Computed values

At the DFT-r2SCAN level, trigonal Cs<sub>3</sub>Ag<sub>2</sub>AcF<sub>9</sub> (No. 164) shows a closest Ag–F contact distance of 2.28 Å, a closest Ac–F contact distance of 2.39 Å and a closest Cs–F contact distance of 3.02 Å.
At the DFT-r2SCAN level, Na2Ca3PuO6 (C2/m) shows a closest Pu–O contact distance of 2.24 Å, a closest Ca–O contact distance of 2.32 Å and a closest Na–O contact distance of 2.46 Å.
According to DFT-r2SCAN, monoclinic ordered Zr<sub>0.5</sub>Ti<sub>0.5</sub>NiSn (No. 6) has a closest Ni–Sn contact distance of 2.53 Å, a closest Ti–Ni contact distance of 2.55 Å and a closest Zr–Ni contact distance of 2.60 Å.
According to r2SCAN+rVV10, C22H27CoO6Ti (P1) has a closest H–C contact distance of 1.08 Å, a closest C–O contact distance of 1.16 Å, a closest Co–C contact distance of 1.74 Å and a closest Ti–O contact distance of 1.79 Å.
At the DFT-r2SCAN level, lutetium metaphosphate (Cc, monoclinic) shows a closest P–O contact distance of 1.48 Å and a closest Lu–O contact distance of 2.18 Å.
According to DFT-r2SCAN, SrPdWO6 (P312) has a closest W–O contact distance of 1.92 Å, a closest Pd–O contact distance of 2.00 Å and a closest Sr–O contact distance of 2.53 Å.
At the r2SCAN+rVV10 level, monoclinic Ba<sub>6</sub>Rh<sub>2</sub>PBr<sub>3</sub> (No. 12) shows a closest Ba–Rh contact distance of 3.07 Å, a closest Ba–P contact distance of 3.14 Å and a closest Ba–Br contact distance of 3.44 Å.
According to DFT-r2SCAN, cubic PtSnGe (No. 216) has a closest Pt–Ge contact distance of 2.71 Å and a closest Pt–Sn contact distance of 2.71 Å.
According to DFT-r2SCAN, cubic Zn<sub>16</sub>Al<sub>13</sub> (No. 217) has a closest Zn–Al contact distance of 2.63 Å.
According to DFT-r2SCAN, CaCu5-type ThIr<sub>5</sub> has a first-neighbor distance r(Ir–Ir) of 2.65 Å and a closest Th–Ir contact distance of 3.06 Å.
At the DFT-r2SCAN level, hexagonal ZrFe<sub>6</sub>P<sub>4</sub> (No. 187) shows a closest Fe–P contact distance of 2.19 Å and a closest Zr–P contact distance of 2.72 Å.
According to DFT-r2SCAN, orthorhombic SrPd<sub>5</sub>Bi<sub>2</sub> (No. 71) has a closest Pd–Bi contact distance of 2.69 Å and a closest Sr–Pd contact distance of 3.34 Å.
According to r2SCAN+U, rhombohedral CaLa<sub>2</sub>MnO<sub>6</sub> (No. 148) has a closest Mn–O contact distance of 1.91 Å, a closest Ca–O contact distance of 2.25 Å and a closest La–O contact distance of 2.39 Å.
According to DFT-r2SCAN, trigonal RbPuMo<sub>2</sub>O<sub>8</sub> (No. 164) has a closest Mo–O contact distance of 1.72 Å, a closest Pu–O contact distance of 2.32 Å and a closest Rb–O contact distance of 3.02 Å.
According to DFT-r2SCAN, orthorhombic RhPdSn<sub>2</sub> (No. 26) has a closest Rh–Sn contact distance of 2.64 Å and a closest Pd–Sn contact distance of 2.65 Å.
According to DFT-r2SCAN, Am2Ta2O7 (Fd-3m) has a closest Ta–O contact distance of 2.01 Å and a closest Am–O contact distance of 2.30 Å.
According to r2SCAN+rVV10, Cs4Rb3NaCl8 (R-3m) has a closest Na–Cl contact distance of 3.06 Å, a closest Rb–Cl contact distance of 3.24 Å and a closest Cs–Cl contact distance of 3.40 Å.
According to r2SCAN+rVV10, K4LiCe3Se8 (R-3m) has a closest Ce–Se contact distance of 2.88 Å, a closest Li–Se contact distance of 2.94 Å and a closest K–Se contact distance of 3.26 Å.
At the r2SCAN+rVV10 level, orthorhombic SCl<sub>2</sub> (No. 19) shows a closest S–Cl contact distance of 2.02 Å.
According to DFT-r2SCAN, L12 WCo<sub>3</sub> has a closest W–Co contact distance of 2.52 Å.
At the DFT-r2SCAN level, orthorhombic Sr<sub>4</sub>Pt<sub>3</sub>Ga (No. 25) shows a closest Pt–Ga contact distance of 2.51 Å, a first-neighbor distance r(Pt–Pt) of 2.80 Å and a closest Sr–Pt contact distance of 3.08 Å.
At the DFT-r2SCAN level, tetragonal HfGa<sub>2</sub> (No. 141) shows a first-neighbor distance r(Ga–Ga) of 2.74 Å and a closest Hf–Ga contact distance of 2.76 Å.
At the r2SCAN+U+rVV10 level, monoclinic GdMnCl<sub>6</sub> (No. 5) shows a closest Mn–Cl contact distance of 2.29 Å and a closest Gd–Cl contact distance of 2.63 Å.
At the DFT-r2SCAN level, monoclinic LiYW<sub>2</sub>O<sub>8</sub> (No. 13) shows a closest W–O contact distance of 1.78 Å, a closest Li–O contact distance of 2.03 Å and a closest Y–O contact distance of 2.22 Å.